At the transition-state theory on r2SCAN+rVV10 (no better than guessing on published processes) level, the initial uptake of (1-ethyl-1,4-cyclohexadiene)(ethylbenzene)ruthenium after the inhibitor ethanol (100 Pa; a full layer wherever it stays) on bare TiN(100) versus amorphous SiO2 with 4.1 OH per nm² (precursor at 10 Pa) (remark: this method missed its lab check on sticking probabilities; first steps on ideal surfaces, not a film's selectivity; one patch of a glass that a learned potential made; the limits are for a further step that takes 1 s or no time; the reference surface relaxed to a lower form; the slab has a lower form; this approach missed its lab check on selectivity; uptake on SiO2 is rough; uptake on TiN(100) may be too low) shows a lower bound of log10 of the TiN(100)-to-SiO2 uptake-rate ratio at 150 °C of -68.6, a lower bound of log10 of the TiN(100)-to-SiO2 uptake-rate ratio at 250 °C of -56.3, a lower bound of log10 of the TiN(100)-to-SiO2 uptake-rate ratio at 350 °C of -47.4, an upper limit of log10 of the uptake rate on TiN(100) over that on SiO2 at 150 °C of -64.3, an upper limit of log10 of the uptake rate on TiN(100) over that on SiO2 at 250 °C of -49.1 and an upper limit of log10 of the uptake rate on TiN(100) over that on SiO2 at 350 °C of -39.8.